Computed values

Task: estimate the transition-state theory on RPBE with r2SCAN+rVV10's prefactor result for one adsorbed Al atom on the bare (100) surface of TiC (remark: the same calculation in r2SCAN+rVV10 missed its lab check on barriers).
Answer: hopping rate per path in the easiest direction at 25 °C 240000 s⁻¹, hopping rate per path in the easiest direction at 100 °C 6e+06 s⁻¹, hopping rate per path in the easiest direction at 250 °C 2.4e+08 s⁻¹ and hopping rate per path in the easiest direction at 400 °C 1.8e+09 s⁻¹

Task: estimate the transition-state theory on PBEsol with r2SCAN+rVV10's prefactor result for a Cr monomer on Os(0001) (remark: the same calculation in r2SCAN+rVV10 missed its lab check on barriers; functionals disagree on its spin).
Answer: hopping rate per path in the easiest direction at 25 °C 820000 s⁻¹, hopping rate per path in the easiest direction at 100 °C 1.7e+07 s⁻¹, hopping rate per path in the easiest direction at 250 °C 5.2e+08 s⁻¹ and hopping rate per path in the easiest direction at 400 °C 3.5e+09 s⁻¹

Task: estimate the transition-state theory on PBEsol with r2SCAN+rVV10's prefactor result for a single adsorbed platinum atom on (0001)-oriented ruthenium strained 1.5% in biaxial tension (remark: not checked against measurements).
Answer: hopping rate per path in the easiest direction at 25 °C 2.7e+06 s⁻¹, hopping rate per path in the easiest direction at 100 °C 4.1e+07 s⁻¹, hopping rate per path in the easiest direction at 250 °C 9.3e+08 s⁻¹ and hopping rate per path in the easiest direction at 400 °C 5.2e+09 s⁻¹

Task: estimate the transition-state theory on rev-vdW-DF2 with r2SCAN+rVV10's prefactor result for a single Rh adatom on one-layer WS2 (remark: the same calculation in r2SCAN+rVV10 missed its lab check on barriers).
Answer: hopping rate per path in the easiest direction at 25 °C 0.13 s⁻¹, hopping rate per path in the easiest direction at 100 °C 72 s⁻¹, hopping rate per path in the easiest direction at 250 °C 98000 s⁻¹ and hopping rate per path in the easiest direction at 400 °C 5.4e+06 s⁻¹